First-principles data

## TiIrCuSn in F-43m, 119Sn Mössbauer spectrum
r²SCAN results
chemical isomer shift of tin relative to SnO2 or CaSnO3: 1.12 mm/s
quadrupole splitting (QS) at the Sn site: 0.00 mm/s

## VFe6Sn in P4/mmm
r²SCAN results
Fe–Fe nearest-neighbor distance: 2.51 angstrom
nearest-neighbour V–Fe distance: 2.51 angstrom
nearest-neighbour Fe–Sn distance: 2.62 angstrom

## Y2FeSbO7 in No. 74
r2SCAN+U results
electron effective mass m*: 4.90 mₑ

## Ba4MnN4 in No. 2
r²SCAN results
energy separation to the next valence band of the same spin: 0.05 eV

## TlZn3GaO6 in No. 160
HSE06 results
computed smallest direct band-gap energy Eg,dir: 2.03 eV
computed SOC-corrected band gap: 2.00 eV
computed lowest direct energy gap with spin–orbit effects: 2.00 eV

## CuMn2GeS4 in No. 121
r²SCAN results
net magnetic moment μ: 1.1 Bohr magnetons per atom

## La2Rh3AuSn4 in P-4m2
r²SCAN results
per-atom electron population of the occupied La(5d) states: 2.0
barycentre of the filled part of the La 5d band referenced to the Fermi energy: -2.24 eV
per-atom electron population of the occupied La(4f) states: 0.2
barycentre of the filled part of the La 4f band referenced to the Fermi energy: -1.59 eV
per-atom electron population of the occupied Rh(4d) states: 8.5
barycentre of the filled part of the Rh 4d band referenced to the Fermi energy: -2.22 eV

## Ti6MoGa in No. 187
r²SCAN results
formation energy from the elements: -0.1 eV per atom

## K3Al2Sb3 in No. 63
r2SCAN+rVV10 results
mean Bader charge on potassium atoms: 0.77 e
mean Bader charge on aluminum atoms: 1.61 e
mean Bader charge on antimony atoms: -1.84 e

## Ti4RhAg in No. 123
r²SCAN results
bulk modulus B0: 142 GPa

## MnCoAs2 in No. 58
r²SCAN results
nearest-neighbour Co–As distance: 2.46 angstrom
nearest-neighbour Mn–As distance: 2.48 angstrom

## Na2CaUSe4 in No. 10
r2SCAN+rVV10 results
energy separation to the next valence band of the same spin: 0.36 eV